r2SCAN+rVV10 gives the (21-30) surface of wurtzite GaAs (space group P63mc) a surface energy of 0.77 J/m2. Experimentally, GaAs (F-43m) has a surface energy of 0.76 J/m² (single crystal, (110) face, double cantilever beam).
r2SCAN+rVV10 predicts that rhombohedral Y5Tl2B8 (space group R-3m) has a shear modulus of 87 GPa and a modulus of elasticity in tension of 212 GPa.